compound	space group	system	theory	remark	result	experiment
InN2Y	P3m1, no. 156	(11-20) facet	r2SCAN	-	IP 4.2 eV	-
AlGa2LiMgTe4	P2_1/c, no. 14	-	HSE06	-	theoretical minimum vertical gap between the valence and conduction bands 0.88 eV; theoretical E_g^SOC 0.86 eV	-
sillenite Bi12O20Ti	-	-	r2SCAN	-	ρ 8.96 g/cm³; decomposition energy (negative if stable) -8 meV/atom; cohesive energy of the solid 4.18 eV/atom	density = 9.1 g/cm³ (sillenite, single crystal, pycnometry)
B6LaV2	Immm, no. 71	-	r2SCAN	-	r2SCAN electron-phonon resistivity at room temperature in the lowest-resistivity direction 15.39 μΩ-cm; ρ_max/ρ_min over crystal directions in r2SCAN 1.53; phonon-limited electrical resistivity at 77 K from the Ziman formula 0.88 μΩ-cm; r2SCAN phonon-limited TCR at room temperature 0.522 % per K; τ_Drude (300 K, r2SCAN) 15.0 fs; unscreened plasma frequency ω_p from the r²SCAN functional 4.27 eV	-
Cr19NdO48	R3, no. 146	-	r²SCAN+U	without scattering by spins	κ_ph,a (300 K, r2SCAN+U BTE) 0.75 W m-1 K-1; b-axis lattice thermal conductivity κ_l at room temperature from Boltzmann transport theory at the r²SCAN+U level 0.75 W m-1 K-1; r²SCAN+U Boltzmann transport lattice thermal conductivity κ_lat along [001] at room temperature 0.79 W m-1 K-1; largest principal value of the r2SCAN+U BTE lattice thermal conductivity tensor at room temperature 0.79 W m-1 K-1; orientation-averaged κ_ph at room temperature with all elements monoisotopic (Boltzmann transport, r2SCAN with a Hubbard U correction) 0.77 W m-1 K-1	-
Sc2OS	P-3m1	-	r2SCAN	-	ρ 3.51 g/cm³; decomposition energy (negative if stable) 81 meV/atom; cohesive energy of the solid 6.05 eV/atom; electronic DOS g(E_F) 0.33 per eV per atom	-
HgZnSe2	Pna21	temperature: 900, bands: hse06, carriers: electrons, doping: 19	AMSET without the carriers' screening of phonons (r²SCAN's bands fitted to HSE06's, with spin-orbit coupling)	-	AMSET electron drift mobility at T = 900 K 129 cm² V⁻¹ s⁻¹; AMSET electron mobility along the second-best axis at 900 K 127 cm² V⁻¹ s⁻¹; relative contribution of polar optical phonons to electron scattering in the pure crystal at 900 K 96 %; polar optical phonon scattering rate of electrons in the pure crystal at 900 K 120.5 per ps; μ_n from AMSET at 900 K and 10¹⁹ electrons/cm³ 103 cm² V⁻¹ s⁻¹; electrical conductivity σ calculated with AMSET for 10¹⁹ cm⁻³ electron doping at 900 K 166 S/cm	-
AsSc3Se2	Immm, no. 71	-	r2SCAN	-	London magnetic penetration depth of the defect-free crystal 49 nm; clean-limit coherence length (r2SCAN, with any SOC correction) 3604 nm; electron–phonon coupling constant times mean square phonon energy (r2SCAN, including any spin–orbit correction) 163 meV²; ω_log (r2SCAN, with any SOC correction) 18.9 meV	-
MgIn3SnP5	P21	-	r²SCAN+rVV10	-	ρ 4.23 g/cm³; decomposition energy (negative if stable) 4 meV/atom; cohesive energy of the solid 3.46 eV/atom	-
NO2ThY	P3m1, no. 156	-	r2SCAN	-	B_0 143 GPa	-
TiNbB2	Amm2	-	r²SCAN, with independent particles	-	thin-film extinction coefficient (k) at λ = 193 nm 2.21; index of refraction of the film at 193 nm 1.87; thickness giving an optical density (OD) of 3 at a wavelength of 193 nm 48 nm	-
AsGeIrPtS2	Pca2_1, no. 29	-	an optimally tuned hybrid (PBE-based, with a spin-orbit correction)	-	theoretical direct–fundamental bandgap difference (optimally tuned hybrid functional) 0.06 eV	-
Nb6PbTe	P4/nmm, no. 129	-	r²SCAN+rVV10	-	net magnetization 0.0 Bohr magnetons per atom	-
Al3As4Ga	P-43m, no. 215	temperature: 300	r2SCAN	-	r2SCAN-BTE phonon thermal conductivity at room temperature, maximised over all directions 48.58 W m-1 K-1; direction-averaged phonon thermal conductivity of the isotopically pure crystal at room temperature from the Boltzmann transport equation with r2SCAN 49.38 W m-1 K-1; four-phonon (4ph) share of scattering among the phonons responsible for heat transport at room temperature from the Peierls–Boltzmann equation in r2SCAN 11.0 %; MFP below which phonons contribute 50% of κ_lat at room temperature (r²SCAN, BTE) 299.5 nm; phononic thermal conductivity κ_ph parallel to the crystallographic a axis at room temperature from the BTE at the r2SCAN level 48.58 W m-1 K-1; lattice contribution to the thermal conductivity along b at room temperature (Boltzmann transport, r2SCAN meta-GGA) 48.58 W m-1 K-1	-
actinium(III) sulfide	R-3c, no. 167	-	r2SCAN	-	enthalpy of formation -2.5 eV/atom	-
TlSrHfTaO6	P4/nmm	-	r2SCAN	-	volume 14 A^3/atom	-